Computed values

r2SCAN+U with independent particles and HSE06's gap, where absorption reaches 1 per μm predicts that double perovskite La2MgMnO6 (gap: HSE06, wavelength: 193, thickness: 500) has a photon energy at which absorption reaches 1 per μm of 4.28 eV.